Calculated properties

HSEsol gives the (010) surface of BaMg2S3 (Immm) (10.3 Å film) a calculated bandgap energy of 3.01 eV. MACE-MPA-0 (machine-learned potential) predicts that the Co-Pt-Cu compound Co<sub>3</sub>PtCu<sub>5</sub> (Fmm2, orthorhombic) has a bulk elastic modulus of 157 GPa. HSE06+D3 predicts that ZrHf<sub>2</sub>S<sub>5</sub>Te (P1, triclinic) has an average volume per atom of 24.8 Å³ per atom. HSE gives the (010) surface of Sc3As2 (Pnma) (5.8 Å film) an E<sub>vac</sub> − E<sub>F</sub> of 3.60 eV. HISS gives Fe at the Ni position in MgNi<sub>2</sub>P<sub>2</sub> (magnesium nickel phosphide) (I4/mmm, tetragonal) (1 in 10) a near-Fermi-level density of states (DOS, window half-width ≈ 0.4 eV) of 0.271 states/eV per atom. PBEsol+SOC predicts that a (110) film of iron monosilicide (about 14 Å thick, with Mn for the outermost Fe) has a near-Fermi-level density of states (DOS, window half-width ≈ 0.2 eV) of 0.479 states/eV per atom, a largest single-site spin moment (m<sub>max</sub>) of 1.425 μ_B and a largest magnitude of the atomic orbital moment μ<sub>L</sub> of 0.027 μ_B. HSE gives Sn at the Zn position in orthorhombic zinc silicon nitride (Pna2<sub>1</sub>, orthorhombic) (1 in 8) a unit-cell edge length a of 5.257 angstrom, a lattice constant b of 6.398 angstrom, a c of 5.076 angstrom, an average distance from the dopant site to its 4 nearest neighbors of 2.326 angstrom and a relative change in volume per atom of 3.634 %. r²SCAN gives a neutral vacancy on the Au sublattice (next to 4 Ag and 8 Au) in Au-Ag compound Au<sub>2</sub>Ag (I4<sub>1</sub>/amd, tetragonal) (24-atom cell) a near-Fermi-level density of states (DOS, window half-width ≈ 0.4 eV) of 0.293 states/eV per atom. r²SCAN predicts that the (010) surface plane of Nb-Mo-Al compound NbMoAl<sub>6</sub> (C2/m, monoclinic) (7.7 Å film) has a magnetization M of 0.04 μB/atom. r²SCAN predicts that Mo substituting for Ge (site 2 of 3) in CaGe2O5 (P-1) (1 in 12) has a substitution energy of -0.38 eV. PET-OMat-S (machine-learned potential) predicts that the (10-10) surface plane of Mn<sub>5</sub>Si (manganese silicide) (P-62m, hexagonal) (11.0 Å film) has a surface energy of 2.66 J m⁻². LDA gives the (11-20) surface plane of MgCdTe<sub>2</sub> (magnesium cadmium telluride) (R3m, rhombohedral) (4.6 Å film) a conduction band minimum below the vacuum level of 3.30 eV. GGA-PBEsol predicts that a (110) film of Hf-Cu-In compound HfCu<sub>2</sub>In (about 9 Å thick, with Co for the outermost Cu) has an average nearest-neighbour interatomic distance of 2.574 angstrom, a height difference Δz between the highest and lowest atoms of 7.144 angstrom and a distance from a substituted site to the nearest host atom in the film of 2.448 angstrom. N12 gives the (100) surface of MgZn2WN4 (I-42m) (7.0 Å film) an ionization potential (IP) of 5.52 eV. HSE12 predicts that the (100) surface of LaYSbO2 (I4mm) (5.9 Å film) (remark: doubtful: it includes the strain energy of another functional's geometry) has a surface energy of 0.88 J m⁻². HSE06+D3 predicts that a sheet of YHBrI (R3m, rhombohedral) (1 layer) (remark: doubtful) has an ionization potential (IP) of 6.90 eV.